Pt3Sn/Ru/Pt(111) at +1% strain, 150 °C; our DFT code (PBE); lowest swap energy with the first subsurface layer: 0.54 eV; energy change upon adsorption of CO: -1.24 eV; C–O stretching frequency of atop CO: 2054 cm^-1
Pd3Rh overlayer on Ir-covered Ru(0001) (strain +2%); our DFT code (PBE); lowest swap energy with the first subsurface layer: 0.26 eV; deviation of OH above the scaling line: -0.16 eV; overpotential for the oxygen reduction reaction: 1.33 V; η(HER): 0.39 V
Rh/Ir(111) at −0.3% strain, 100 °C, 100 Pa; our DFT code (PBE); lowest swap energy with the first subsurface layer: -0.02 eV; activation energy of the reaction between O and H atoms: 1.04 eV; Ea(OH + H): 0.80 eV; log10 of the cleaning time in s: 0.23
Pt3Au layer on the (111) face of platinum held at 400 °C and 100 Pa; RPBE; lowest swap energy with the first subsurface layer: 0.39 eV; Ea(OH + H): 0.29 eV
Pt3Pd layer on the (111) face of iridium held at 60 °C and 2000 Pa; our DFT code (PBE); lowest swap energy with the first subsurface layer: 0.45 eV; activation energy of the reaction between O and H atoms: 0.89 eV; Ea(OH + H): 0.31 eV; log10 of the cleaning time in s: 0.56
Rh/Ru(0001), 90 °C, 100 Pa; VASP (RPBE); lowest swap energy with the first subsurface layer: 0.35 eV; activation energy of the reaction between O and H atoms: 1.23 eV; Ea(OH + H): 0.88 eV; log10 of the cleaning time in s: 4.09
Ag3Au/Au(111) (ε = +2%, T = 400 °C, p = 10000 Pa); RPBE; lowest swap energy with the first subsurface layer: -0.17 eV; activation energy of the reaction between O and H atoms: 0.62 eV; Ea(OH + H): 0.38 eV
Re(0001) with a surface layer of Pt3Ag (T = 180 °C, strain = +1%); VASP (RPBE); lowest swap energy with the first subsurface layer: 1.04 eV; M-CO stretch of top-site CO: 439 cm^-1; C–O stretching frequency of atop CO: 2048 cm^-1
Ru(0001) at −1.5% strain, 140 °C, 100 Pa; VASP (RPBE); lowest swap energy with the first subsurface layer: 0.00 eV; activation energy of the reaction between O and H atoms: 1.53 eV; Ea(OH + H): 1.11 eV; log10 of the cleaning time in s: 5.09
Pd(111) with a surface layer of Cu3Pd (T = 90 °C, strain = −2%); VASP (RPBE); lowest swap energy with the first subsurface layer: -0.30 eV; energy change upon adsorption of CO: -1.34 eV; M-CO stretch of top-site CO: 439 cm^-1; C–O stretching frequency of atop CO: 2058 cm^-1
Pt/Ru(0001), 175 °C, 1000 Pa; VASP (RPBE); lowest swap energy with the first subsurface layer: 0.61 eV; activation energy of the reaction between O and H atoms: 0.96 eV; Ea(OH + H): 0.60 eV; log10 of the cleaning time in s: -0.83
+2% strained Pt/Ru/Ir(111) at 50 °C; RPBE; lowest swap energy with the first subsurface layer: 0.89 eV; energy change upon adsorption of CO: -0.917 eV